* MgAl2S2Se2 (space group I4_1md, no. 109), biaxial ε_∥ = +2.4%, (001) plane: DFT-PBEsol energy relative to the unstrained structure 5.038 meV/atom, average in-plane normal stress (+ tensile, − compressive) 1.658 GPa
* CuInSSe (space group Pmm2, no. 25), uniaxially strained by -2.25% along [100], zero transverse strain: MACE-MPA-0 (machine-learned potential) energy relative to the unstrained structure 3.518 meV/atom, uniaxial stress (tension positive) -2.155 GPa